Computed values

GeO₁₂Si₄Sn [C2, no. 5] / HSE03 (remark: doubtful: it includes the strain energy of another functional's geometry) / excess enthalpy over a mechanical mixture of C2 GeSi₂O₆ and C2 SnSi₂O₆ 2.570 meV atom⁻¹